Calculated properties

formula	space group	case	functional	remark	result
Si dangling bond backed by two Si and one O, with the dangling-bond Si swapped for Sb, near the HfO<sub>2</sub> interface on Si(001)	-	at a depth of 0.6 Å in Si, measured from interface 2 between its lower (001) face and HfO<sub>2</sub>	HSE06	one site in one model	total spin magnetic moment (q = 0) 0.00 μB; shortest bond distance from the Sb atom, to a neighbouring O, charge state 0 1.975 Å; atomic charge of Sb in the intrinsic atomic orbital basis, charge state 0 0.61 e
AbC AcB antiparallel stacking of bilayer CdI<sub>2</sub>-type ZnI<sub>2</sub>	-	registry given bottom first, anions in caps	rev-vdW-DF2	not checked against measurements	VBM relative to the vacuum level above -6.170 eV; E<sub>CBM</sub> − E<sub>vac</sub> (top side) -4.380 eV
AlN (aluminum nitride)	-	V<sub>N</sub>-Ge<sub>Al</sub>, charge +1, spin 1/2, about Cs symmetry, nucleus: N with 3 Al at 1.89 to 1.91 Å and 1 Ge at 1.93 Å, 1.93 Å from the atom with the most spin	r²SCAN on HSE06 geometries	in a test radical the isotropic part was over 25% off the all-electron value	isotropic ¹⁴N hfcc 20.5 MHz; dipolar hyperfine coupling T of ¹⁴N (A∥ = A<sub>iso</sub> + 2T) 3.05 MHz
the reaction HCOOH* → HCO* + OH* on Rh(211) precovered with 5.6 Cl per nm²	-	1.07 nm² cell	RPBE//rev-vdW-DF2	not checked against measurements	reaction energy with each species adsorbed separately 0.58 eV
germanium (100)-(2×1) with a single hydrogen on each dimer atom, after 3.1 H per nm² are replaced by fluorine	-	reaction H(surface) + HF(g) → F(surface) + H2(g), 1.28 nm² surface cell	r²SCAN+rVV10	this method missed its lab check on metals	average ΔE of reaction over the coverage range from zero to the present coverage -0.36 eV; mean energy change of the reaction on going from 1.6 nm⁻² to this coverage -0.34 eV
the gas-phase addition RuOF4 + HI → Ru(OH)F4I	-	-	ωB97X-D3(BJ)	-	Ru Hirshfeld charge (first reactant) 1.00 e; d(H–I) of the reacting bond in the second reactant 1.61 Å; Mayer's bond order for the reacting hydrogen-iodine bond in the second-listed reactant 0.99
substitutional Nb replacing one Si atom in the outermost plane of the Si-terminated MnP-type RhSi(011) surface	-	indices refer to a cell with b < a < c	BEEF-vdW on rescaled rev-vdW-DF2 geometries	the same calculation in rev-vdW-DF2 missed its lab check on pure metals; reference state: a whole plane shifted sideways, so it may depend on the slab's size	segregation energy E<sub>seg</sub> with respect to the same type of site at a depth of 4.2 Å (negative if this site is favoured) -0.31 eV
interstitial hydrogen in amorphous indium silicon oxide (In:Si = 5:1)	-	per-site values, averaged	HSE06 + transition-state theory with r²SCAN prefactors	a learned potential made the glass; not checked against measurements; in r2SCAN it would probably ionise first at some sites	log10(k/s⁻¹) of the lowest-barrier metal-to-metal H hop at 100 °C, q = -1 2.6; log10(k/s⁻¹) of the lowest-barrier metal-to-metal H hop at 250 °C, q = -1 5.5; log10(k/s⁻¹) of the lowest-barrier metal-to-metal H hop at 400 °C, q = -1 7.2
interstitial H near the interface of SiO2 on GaN(1-100)	-	5.3 Å into the GaN from interface 1, bonded to 1 N at charge +1, bonded to 3 Ga at charge -1	HSE06	one site in one model; a metastable level; this method missed its lab check; includes rebonding	trap energy E<sub>T</sub> − E<sub>v</sub> in GaN band-edge reference, vertical transition 0 → -1 2.99 eV; structural relaxation energy after vertical charging, q = 0 to q = -1 1.07 eV; trap energy E<sub>T</sub> − E<sub>v</sub> in GaN band-edge reference, vertical transition -1 → 0 1.06 eV; structural relaxation energy after vertical charging, q = -1 to q = 0 0.86 eV; configuration coordinate displacement ΔQ for the 0/-1 transition 2.1 amu^½ Å
Si(110) slab with H atoms on the remaining surface sites	-	band of the symmetric Ge-H stretch of GeH3 bonded to Ge (mixed with the symmetric Ge-H stretch of GeH3 bonded to Si; one mode per cell) at the reacting site after the step Ge2H6(g) → GeH3* + GeH3* (at two bonded surface atoms (bare Si and bare Ge)), cell area 1.3 nm²	PBEsol	not checked against measurements; the product may have lower forms	IR intensity per cell with the field normal to the surface 42 km/mol
a-InGaZnO (In:Ga:Zn = 3:2:1)	-	In atom (bonded to 6 O at 2.15 to 2.30 Å), quenched structure 8, no defects	r²SCAN with semicore states	such values missed their lab check, which had only other elements; a learned potential made the glass	indium-115 quadrupolar coupling C_Q 153 MHz
reaction TiCpCl2* → TiCl2* + (Cp)* on Si/Ti-terminated Ti5Si3(0001)	-	-	harmonic transition-state theory on rev-vdW-DF2	this method missed its lab check on barriers; the program warned about an electronic state	log10 of the site-normalized backward rate constant in s⁻¹ at unit coverages, 300 °C 8.9
Ga<sub>2</sub>O<sub>3</sub> in the amorphous phase	-	Ga atom (bonded to 3 O; to 4 O without the defect; 2.56 Å from the defect) at an O vacancy (charge +2; the missing O was bonded to 3 Ga; nearest metals Ga at 2.4 Å, Ga at 2.5 Å, Ga at 2.7 Å, Ga at 3.1 Å and Ga at 3.7 Å)	r2SCAN	not checked against measurements; a learned potential made the glass; includes a lasting rearrangement of the glass; without the cell's charged background, about 0.2 eV higher per unit of positive charge; with the core hole its sign may differ	ΔE<sub>B</sub>(Ga 1s, initial state) with respect to the pristine-film Ga average 0.82 eV; initial-state Ga 1s core-level binding energy shift relative to the same atom in the defect-free structure 0.65 eV
amorphous phase of W<sub>45</sub>Si<sub>30</sub>N<sub>25</sub>	-	melted and then quenched	PBEsol	its elements have begun to separate, so it may depend on the cell's size; a learned potential made the glass	density 11.9 g/cm³
bare β-Si3N4(0001)	-	reaction ZrCl4 → ZrCl3* + Cl* (dissociative adsorption), 1.50 nm² supercell	transition-state theory on RPBE//r²SCAN+rVV10	r2SCAN+rVV10 missed its lab check on barriers; a higher saddle may lie on the way; other bonds change too	log10 k for the surface reaction of the adsorbed reactant (k in s⁻¹, 100 °C) -14.0; log10 k for the surface reaction of the adsorbed reactant (k in s⁻¹, 200 °C) -8.2; log10 k for the surface reaction of the adsorbed reactant (k in s⁻¹, 300 °C) -4.4; log10 k for the surface reaction of the adsorbed reactant (k in s⁻¹, 400 °C) -1.7
(001)-oriented anatase TiO<sub>2</sub> after surface hydroxylation (4.7 × 10¹⁴ terminal OH groups/cm²)	-	Si atom (bonded to 3 H and N; one of 2 alike) of intact adsorbed trisilylamine, adsorbed at a surface density of 0.78 × 10¹⁴ per cm²	r²SCAN on r²SCAN+rVV10 geometries	the real surface's full reconstruction is left out	Bader atomic charge q(Si) in the electronic ground state 2.73 e; final-state partial charge on Si from Bader analysis, including the charge of the core hole 2.02 e; adsorbate's uptake of Bader electrons in response to core ionisation (overstates the charge transfer) 0.17; highest minus lowest initial-state Si 2p3/2 core-level shift (CLS) among like atoms 0.07 eV
amorphous In-Ga-Zn oxide (In:Ga:Zn = 2:1:1)	-	Ga atom (bonded to 5 O; 2.72 Å from the defect) at an O vacancy with one H 2.1 Å away (charge -1; as H on metal; the missing O was bonded to 2 Ga and 1 Zn; the metals nearest to the vacant site are Ga at 1.6 Å, Zn at 1.9 Å, Ga at 1.9 Å, Ga at 2.7 Å and Zn at 3.4 Å)	LAK on r²SCAN geometries	such values missed their lab check; a learned potential made the glass; it may ionize in a larger cell; metals trap two of the electrons, and in HSE06 such forms are almost never as stable as charge +1	NQCC C_Q for Ga-71 9.2 MHz
MgSiO<sub>3</sub> glass	-	one Ne atom, most stable site in a single supercell, center 2.62 Å from the nearest unperturbed host atom, shortest guest–host distance d(Ne–O) = 2.71 Å	r²SCAN+rVV10	not checked against measurements; a learned potential made the glass	solution energy (relative to the free gas, negative if bound) -0.05 eV; ΔZPE of dissolution 0.03 eV
trifluoroacetylacetone (enol) adsorbed on bare monoclinic HfO2(-111)	-	coverage 0.76 per nm², reacted: split into C5H4O2F3 (on Hf) and H (on O), 1 O-H bond opened	HSE06-D3//r²SCAN+rVV10	not checked against measurements; other products may be lower	ΔE<sub>ads</sub>, reactive, from the gas phase (exothermic < 0) -2.97 eV
reaction CH<sub>3</sub>OH* → CH<sub>3</sub>* + OH* on Ru(10-15) precovered with 1.8 (EtCp) per nm²	-	surface cell area 1.69 nm²	r²SCAN+rVV10//rev-vdW-DF2	the same calculation in rev-vdW-DF2 missed its lab check on clean surfaces' barriers; any barrier to entering the layer is left out; only an estimate, as no saddle converged	transition-state energy relative to the gas-phase reactant -0.39 eV
tetragonal (P42/nmc) HfO2 with Ca on 3.12% of the cation sites, compensating vacancies on 1.56% of the O sites and uncompensated vacancies on 3.12% of the O sites	-	stress-free, one quasi-random Hf31CaO61 cell	PBEsol	the same calculation in r2SCAN+rVV10 missed its lab check; the tetragonal cell is distorted, and is tetragonal only on average	relative energy with respect to the ferroelectric Pca2_1 phase 44.8 meV per formula unit
antipolar orthorhombic (Pbca) Hf0.5Zr0.5O2 with Ba on 6.25% of the cation sites and compensating vacancies on 3.12% of the O sites	-	clamped to the polar phase's (001) plane at +2% biaxial strain, in its own lowest orientation, one quasi-random Hf15Zr15Ba2O62 cell	HSE06 on r²SCAN+rVV10 geometries	not checked against measurements	offset of the highest occupied level from that of the polar Pca2_1 film, aligned at the anions -0.15 eV; E<sub>CBM</sub> − E<sub>CBM</sub>(polar Pca21 film), aligned at the anions 0.13 eV
amorphous In-Zn-O with In:Zn = 1:1	-	Zn atom (bonded to 4 O; 3.05 Å from the defect) (the higher in coupling of 2 such) at interstitial H (charge +1; as a hydroxyl; nearest metals In at 2.6 Å, In at 2.7 Å, In at 2.8 Å, Zn at 3.0 Å and In at 3.1 Å)	HSE06 on r²SCAN geometries	such values missed their lab check; a learned potential made the glass	⁶⁷Zn quadrupolar coupling constant C_Q 21.4 MHz
zinc-blende InP	F-43m	Se on P's site next to a vacancy of P, charge +1, spin 1/2, about C1 symmetry, nucleus: In with 2 P at 2.62 to 2.70 Å, 1 Se at 3.10 Å and 2 In at 3.14 to 3.29 Å, 3.14 Å from the atom with the most spin	r²SCAN on HSE06 geometries	this charge is never the stable one	spin density integrated over the atom's Voronoi cell 0.120 electrons